{"formula": "unsupported (0001) film of hexagonal (P-3m1) La2O3, 4 cation layers thick", "case": "3.9 × 3.9 × 6.1 Å cell setting, 2×2 lateral supercell, uptake of 5 HF per 53 Å² of each surface", "xc": "r2SCAN+rVV10", "remark": "not checked against measurements; the film left that phase as it relaxed, and what it became depends on the search; the phase may yet survive in DFT", "average Bader charge on the cations of cation plane 1, counting inwards from the surface (mean of the two sides) [e]": 2.25, "average Bader charge on the cations of cation plane 2, counting inwards from the surface (mean of the two sides) [e]": 2.12}